formula; method; remark; result
graphite-structured carbon(0001) covered by tantalum(110); r2SCAN+rVV10; this method failed its lab check; "work of separation 1.64 J/m²; work of adhesion (at most twice the metal's surface energy) 1.64 J/m²; contact angle 115 degrees"
Ni5Ga3 on InGaAs2(001); r2SCAN with HSE06 band edges; this method failed its lab check; "electron barrier 0.01 eV; hole barrier 0.51 eV"
perovskite gadolinium orthogallate (110)/titanium dioxide (101) (P4_2/mnm) heterointerface; r2SCAN+rVV10 with HSE06 band edges; 4f levels left out; "valence offset (film less substrate) -1.52 eV; conduction offset (film less substrate) 0.93 eV"
Pm-3m ScPt3(111) on Pnma SrCaSi(001); r2SCAN+rVV10; -; "shortest distance across 2.37 Å; interface dipole 2.68 eV"
P-3m1 BaMg2P2(0001) on I41/amd GdVO4(100); r2SCAN+rVV10 with HSE06 band edges; 4f levels left out; "valence offset (film less substrate) 3.81 eV; conduction offset (film less substrate) 1.10 eV"
tetragonal zinc silicon arsenide (110) on top of tetragonal InGaP2(100) [zincblende (110)]; r2SCAN+rVV10; -; "work of separation 1.81 J/m²; shortest distance across 2.28 Å; interface dipole -0.06 eV"
scandium diboride (10−11) covered by tin(100); r2SCAN+rVV10; -; "work of separation 1.90 J/m²; work of adhesion (at most twice the metal's surface energy) 1.19 J/m²; contact angle 0 degrees; spacing 2.41 Å"
CaSnO3/KTaO3 on KTaO3(001); a dielectric-dependent hybrid with spin–orbit coupling; -; "hole barrier from the first layer into the second -0.617 eV; computed first layer's gap 4.827 eV; computed second layer's gap 3.775 eV"
orthorhombic scandium aluminate (001) on top of cubic copper(I) iodide (110); r2SCAN+rVV10; -; "work of separation 0.52 J/m²; shortest distance across 1.91 Å; interface dipole -0.09 eV"
P-3m1 Sc2C(01-11) on I-42m Cu2HgGeS4(110); r2SCAN+rVV10; -; "shortest distance across 1.98 Å; interface dipole -1.95 eV"
AuGa on AlGaAs2(001); r²SCAN; -; interface energy 0.79 J/m²
Fd-3m La2Sn2O7(100) on P42/nmc ZrO2(001); r2SCAN+rVV10; -; "work of separation 1.85 J/m²; shortest distance across 2.14 Å; interface dipole -0.84 eV"
hexagonal boron nitride (0001) on top of monoclinic niobium pentoxide (001); r2SCAN+rVV10; -; "work of separation 0.24 J/m²; shortest distance across 2.66 Å; interface dipole -0.12 eV"
Al0.3125Ga0.6875As0.5P0.3125Sb0.1875/GaAs on GaAs(001); HSE06 with spin–orbit coupling; -; "electron barrier from the first layer into the second -0.335 eV; hole barrier from the first layer into the second -0.005 eV; computed first layer's gap 1.645 eV; computed second layer's gap 1.304 eV"
monolayer WSSe (S side down)/vanadium nitride (100) interface; r2SCAN+rVV10 with HSE06 band edges; this method failed a lab check: a barrier's change between two contacts, against spectra; "electron barrier 0.244 eV; hole barrier 1.686 eV"
Cu3Au(111) on Hf-ended SrHfO3(010) (orthorhombic perovskite structure); r2SCAN+rVV10 with HSE06 band edges; -; electron barrier 2.72 eV